{"compound": "Mo2Ir3Rh3", "space_group": "P-6m2", "system": "Pt incorporated on the Ir sublattice, 1/9 substitution", "method": "PET-OMat-S (machine-learned potential)", "energy of substitution [eV]": 0.21}
{"compound": "RhPdCuAl", "space_group": "F-43m", "system": "neutral Rh vacancy, 32 atoms per supercell, pure elements as reference", "method": "PET-OMAD-S (machine-learned potential)", "E_form [eV]": 1.35}
{"compound": "ZnGa2O4", "space_group": "I41/amd", "system": "Pd substituting for Ga, 1 in 8", "method": "r²SCAN", "net μ_spin per cell [μ_B]": 0.999, "maximum spin magnetic moment on a single atom [μ_B]": 0.602}
{"compound": "Ba2CoN2", "space_group": "C2/m", "method": "vdW-DF-cx", "total magnetic moment per atom [μB/atom]": 0.19}
{"compound": "In3Se4", "space_group": "R-3m", "measured": "a = 3.964, c = 39.59 Å (layered rhombohedral)", "method": "r2SCAN+rVV10", "lattice constant a [Å]": 4.003, "c [Å]": 38.10}
{"compound": "clinohedrite (CaH2ZnSiO5)", "system": "F incorporated on the O sublattice (site 5 of 5), 1/20 substitution", "method": "HSE06", "theoretical widest band gap in the vicinity of the Fermi level [eV]": 4.699, "theoretical electronic gap between occupied and empty levels [eV]": 0.000}
{"compound": "(110)-oriented Ru2NiAl3 surface", "space_group": "P4/mmm", "system": "film 4.2 angstroms in thickness", "method": "MGGAC", "electron work function [eV]": 4.82}
{"compound": "beta-GaS", "system": "Sb incorporated on the Ga sublattice, 1/16 substitution", "method": "HSE06", "remark": "doubtful: it includes the strain energy of another functional's geometry", "energy of substitution [eV]": 2.76}
{"compound": "Mo2Ge3", "space_group": "C2/m", "method": "MACE-MPA-0 (machine-learned potential)", "Hill-averaged shear modulus GH [GPa]": 56.13, "Hill Young's modulus EH [GPa]": 148.0, "VRH Poisson's ratio": 0.319, "longitudinal acoustic velocity (polycrystalline average) [km/s]": 5.142, "shear sound speed (polycrystalline) [km/s]": 2.653, "Debye temperature ΘD from the average sound velocity [K]": 343.5}
{"compound": "(11-20)-oriented Sc3HfSn2C2 surface", "space_group": "P3m1", "system": "film 8.3 angstroms in thickness", "method": "PBEsol", "electron work function [eV]": 3.34}
{"compound": "ScNi6Ge4", "space_group": "P-6m2", "system": "Ga incorporated on the Ge sublattice (9-fold site), 1/12 substitution", "method": "HSE06", "remark": "doubtful: it includes the strain energy of another functional's geometry", "energy of substitution [eV]": 0.09}
{"compound": "(101)-oriented YScAs surface", "space_group": "P4/nmm", "system": "film 14.4 angstroms in thickness", "method": "PBEsol", "electron work function [eV]": 2.85}